intermetallic FrRb₂Au₃ in P4/mmm, #123
functional: r2SCAN
r²SCAN bandgap excluding SOC: 0.76 eV